DFT results

When CTl4Cl6O [R3m, rhombohedral] is calculated with rev-vdW-DF2, the formation enthalpy is -0.76 eV/atom.
When HfCa6S8 [Fm-3m, cubic] (+3% uniaxial strain along [111]) is calculated with WC, the CBM effective mass is 0.53 mₑ.